## BiCaFe2O6 (R3), Ru atom occupying a Fe lattice site (site 2 of 2), substituted fraction x = 1/8
DFT-HSE06 results
total spin moment ms of the cell: 36 μB
largest atomic spin magnetic moment: 4.118 μB